indium aluminum gallium selenide InAl2GaSe6, freestanding sheet, both in-plane lattice constants changed by +2.4% by DFT (PBE) (remark: doubtful) → conduction band minimum below the vacuum level 5.3 eV
indium gallium telluride InGa5Te6, freestanding sheet by DFT (PBEsol) → conduction band minimum below the vacuum level 3.6 eV
BiSbTe3, freestanding sheet by hybrid DFT (HSE06) → conduction band minimum below the vacuum level 4.2 eV
CaH2O2, sheet, +3% biaxial strain in its plane by PW91 → conduction band minimum below the vacuum level 1.3 eV
Zr2Se3S, freestanding sheet, both in-plane lattice constants changed by +3% by DFT (PBEsol) (remark: doubtful) → conduction band minimum below the vacuum level 5.2 eV
GeTe, freestanding sheet by DFT (r2SCAN) → conduction band minimum below the vacuum level 3.3 eV
cadmium chloride CdCl2, freestanding sheet, both in-plane lattice constants changed by +1% by PW91 → conduction band minimum below the vacuum level 4.3 eV
Sb2Se2Te, freestanding sheet by DFT-LDA (remark: doubtful) → conduction band minimum below the vacuum level 5.0 eV
molybdenum selenide MoSe2, freestanding sheet by MS2 → conduction band minimum below the vacuum level 4.0 eV
SnSb2S2Te2, freestanding sheet by HSE06@PBE (remark: doubtful) → conduction band minimum below the vacuum level 4.8 eV
cadmium zinc chloride CdZnCl4, freestanding sheet by hybrid DFT (HSE06) → conduction band minimum below the vacuum level 3.0 eV
WMoSe3Te, freestanding sheet, uniaxial strain of +0.75% in the sheet plane, transverse to the shortest primitive vector by DFT (PBE) (remark: doubtful) → conduction band minimum below the vacuum level 4.0 eV
BePO3, sheet by r2SCAN+D4 → conduction band minimum below the vacuum level 3.1 eV
Ga3Se2S, freestanding sheet, both in-plane lattice constants changed by -1.5% by DFT (PBE) → conduction band minimum below the vacuum level 3.7 eV
manganese cadmium chloride MnCdCl4, freestanding sheet, keeping the MgCdCl4 lattice by vdW-DF → conduction band minimum below the vacuum level 4.5 eV
tin magnesium oxide SnMgO2, freestanding sheet, both in-plane lattice constants changed by -1% by HSE06@PBE → conduction band minimum below the vacuum level 2.8 eV
LiO4Br, sheet by PBE+D3(BJ) → conduction band minimum below the vacuum level 5.1 eV
CuTe2Br, sheet, on the lattice of CuTe2Cl by revPBE+D3(BJ) → conduction band minimum below the vacuum level 4.0 eV
ScNbN2Br2, freestanding sheet by hybrid DFT (HSE06) (remark: doubtful) → conduction band minimum below the vacuum level 5.9 eV
tungsten sulfide WS2, freestanding sheet by DFT (PBE) → conduction band minimum below the vacuum level 3.9 eV
HfZrTe2Se2, freestanding sheet, both in-plane lattice constants changed by +1.6% by DFT (r2SCAN) (remark: doubtful) → conduction band minimum below the vacuum level 4.8 eV
MoSSe, freestanding sheet by DFT (r2SCAN) (remark: doubtful) → conduction band minimum below the vacuum level 4.6 eV
nickel oxide NiO2, freestanding sheet, both in-plane lattice constants changed by +1.5% by WC → conduction band minimum below the vacuum level 6.9 eV
ZrSSe, sheet by revPBE → conduction band minimum below the vacuum level 5.1 eV